At the PBEsol level, NbTaO5 in P21/m, #11 shows a lattice constant a of 3.909 Å, a lattice constant b of 3.829 Å, a lattice constant c of 12.93 Å, a density of 6.071 g/cm³, a mean distance to the nearest neighbour of 1.880 Å and a β of the conventional cell of 90.52 °.
According to PET-OMat-S (machine-learned potential), RuWN2 in P3m1, #156 has an elastic constant C44 of 26.70 GPa.